Calculated properties

Crystal & Symmetry & System & Functional & Remark & Result \\
\hline
Zn2Ir2B & P4/mbm & - & r²SCAN+SOC & - & electronic density of states near the Fermi level (within about 0.2 eV) 0.381 states/eV per atom \\
Pd2YbSi & - & thin (010)-oriented layer, thickness of about 10 Å, with substitution of the outermost Pd by Au & GGA-PBEsol & doubtful: the average over energy may be far from the value at the Fermi level itself, and can even change the other way & electronic density of states near the Fermi level (within about 0.2 eV) 2.667 states/eV per atom \\
CoMoVTi & P4mm & - & LDA & - & electronic density of states near the Fermi level (within about 0.2 eV) 0.955 states/eV per atom; average Fermi velocity 2.237 10⁵ m/s \\
Pd3PtP & C2/m & - & GGA-PBEsol & - & electronic density of states near the Fermi level (within about 0.2 eV) 0.442 states/eV per atom; GH 62.80 GPa; isotropic Young's modulus in the Voigt–Reuss–Hill (VRH) scheme 171.1 GPa; VRH Poisson's ratio 0.362; longitudinal sound velocity vl (polycrystalline) 4.867 km s⁻¹; polycrystalline shear wave velocity 2.264 km s⁻¹ \\
Mg4Pt2InAl & P-6m2 & (11-20) surface, 9.0 Å film & r²SCAN & - & electronic density of states near the Fermi level (within about 0.2 eV) 0.421 states/eV per atom \\
(10-10) La2CaTe3 surface & P-3m1 & 11.7 Å thick film & r²SCAN & - & electronic density of states near the Fermi level (within about 0.2 eV) 0.787 states/eV per atom \\
(1 0 0) GaSr2SbP surface & P21/m & 7.0 Å thick film & HSE & - & electronic density of states near the Fermi level (within about 0.2 eV) 0.247 states/eV per atom \\
Pd2AuZn & - & (110) film, about 9 Å thick, with Ag for the outermost Au & r²SCAN & - & electronic density of states near the Fermi level (within about 0.2 eV) 0.259 states/eV per atom \\